formula	case	method	remark	isotropic ⁶⁷Zn hyperfine coupling a [MHz]	axial ⁶⁷Zn hyperfine coupling b (A∥ = a + 2b) [MHz]
ZnO	O self-interstitial (O_i), charge +1, spin 1/2, about C1 symmetry, nucleus: Zn with 4 O at 1.97 to 1.98 Å, 2.92 Å from the atom with the most spin	r2SCAN on HSE06 geometries	the isotropic part lacks core polarization	-1.49	0.29